Computed values

tetragonal In2PAs in P-4m2, No. 115 by LDA => average volume per atom 26.2 Å3/atom
hexagonal Ge3P4 in P63/m, No. 176 by LDA => average volume per atom 22.4 Å3/atom